DFT results

## InGaZnO4 (amorphous), O atom (bonded to 3 In and 1 Ga; 3.08 Å from the defect) at an O vacancy (charge 0; the missing O was bonded to 1 In, 1 Ga and 1 Zn; nearest metals Ga at 1.8 Å, In at 2.1 Å, Zn at 2.4 Å, Ga at 2.8 Å and Ga at 3.2 Å)
LAK on r²SCAN geometries results
remark: such values missed their lab check; a learned potential made the glass; it may ionize in a larger cell
C_Q (e²qQ/h) of ¹⁷O: -1.13 MHz